DFT results

K2NiF4-type Ba2RuO4 (I4/mmm), (001) surface, 6.8 Å film by DFT (PBE) -> computed bandgap energy 0.00 eV
Hf₃Se₈Ti (C2/m, No. 12), two-dimensional (2D) nanosheet, 1 layer by r2SCAN+SOC (remark: doubtful: the gap is so narrow that the bands may be crossed or inverted) -> computed bandgap energy 0.13 eV